CdMg<sub>5</sub>Te<sub>6</sub> (C2, No. 5), +2% strain along the [010] axis, no transverse cell relaxation
functional: DFT (LDA)
mean distance to the closest neighbouring atom: 2.870 angstrom
d<sub>min</sub>(Cd–first shell): 2.803 angstrom
longest Cd bond length in the first coordination shell: 2.807 angstrom

C, free-standing 2D crystal, uniaxial ΔL/L<sub>0</sub> = +2% along the in-plane direction orthogonal to a shortest lattice vector
functional: DFT-PBEsol
mean distance to the closest neighbouring atom: 1.425 angstrom
thickness between the outermost atoms: 0.000 angstrom
d<sub>min</sub>(C–first shell): 1.425 angstrom
longest C bond length in the first coordination shell: 1.443 angstrom
transverse in-plane strain ε<sub>trans</sub>: -0.346 %

ordered GaSe<sub>0.75</sub>S<sub>0.25</sub> (P3m1, No. 156), shear strain of +5.4% between the [11-20] and [0001] directions
functional: PBE+D3(BJ)
mean distance to the closest neighbouring atom: 2.441 angstrom
d<sub>min</sub>(Ga–first shell): 2.390 angstrom
longest Ga bond length in the first coordination shell: 2.473 angstrom

SrSbSe<sub>2</sub>F (P4/nmm, No. 129), (001)-plane biaxial strain: +2.4%, cell clamped out of plane
functional: PBE+D3(BJ)
mean distance to the closest neighbouring atom: 2.627 angstrom
d<sub>min</sub>(Sb–first shell): 2.555 angstrom
longest Sb bond length in the first coordination shell: 2.555 angstrom

K2Al2SSe3 (P3m1), on the lattice of Tl2Al2SSe3
functional: PBE+D3(BJ)
mean distance to the closest neighbouring atom: 2.448 angstrom
average distance from the K site to its 4 nearest neighbors: 3.116 angstrom

HfNbCN (P3m1), on the lattice of TaNbCN
functional: DFT-PBE
mean distance to the closest neighbouring atom: 2.236 angstrom
average distance from the Hf site to its 6 nearest neighbors: 2.277 angstrom

NiO3P, 2D sheet, on the lattice of TiPO3
functional: DFT-PBEsol
mean distance to the closest neighbouring atom: 1.676 angstrom
thickness between the outermost atoms: 2.655 angstrom
average distance from the Ni site to its 6 nearest neighbors: 2.130 angstrom

HfSi<sub>2</sub>N<sub>4</sub> (I-42d, No. 122), lattice parameters set to GeSi<sub>2</sub>N<sub>4</sub> values
functional: DFT-PBE
mean distance to the closest neighbouring atom: 1.768 angstrom
average distance from the Hf site to its 4 nearest neighbors: 2.014 angstrom